Within BSE on r2SCAN, monoclinic K₅AuCl₄ (C2/m) is found to have a X-ray linear dichroism (XLD) at the chlorine K edge of 0.10 Mb and a BSE depth of the lowest-energy Cl K-edge XAS peak below the CBM of -0.7 eV. Within BSE on r2SCAN, trigonal Na₂TlCl₃ (P3̄m1) is found to have a X-ray linear dichroism (XLD) at the chlorine K edge of 0.12 Mb and a BSE depth of the lowest-energy Cl K-edge XAS peak below the CBM of 1.3 eV. high-temperature cubic KClO₄ was studied in BSE on r2SCAN, where its X-ray linear dichroism (XLD) at the chlorine K edge equals 0.00 Mb and its BSE depth of the lowest-energy Cl K-edge XAS peak below the CBM equals 4.1 eV.